Within HSE06 on r2SCAN geometries, an O atom (neighbours Ga at 1.81 Å (which has 4 O), Zn at 1.90 Å (4 O), In at 2.08 Å (4 O); 2.91 Å from the defect) at interstitial H (charge -1; as H on metal; nearest metals In at 1.8 Å, Ga at 2.7 Å, Zn at 2.9 Å, Ga at 2.9 Å and In at 2.9 Å) in non-crystalline InGaZnO4 formed by cooling at 3 kelvin per picosecond (remark: such values missed their lab check; a learned potential made the glass; usually not the lowest form at this charge; includes a lasting rearrangement of the glass) is found to have a ¹⁷O quadrupolar coupling constant C_Q of 5.06 MHz and an asymmetry parameter of the nuclear quadrupole interaction of 0.65.